First-principles data

r2SCAN+U predicts that MnB4O7 (Cmcm) has an average volume per atom of 7.8 Å³/atom.
r2SCAN+U predicts that NiPt(BO3)2 (R-3) has an average volume per atom of 9.1 Å³/atom.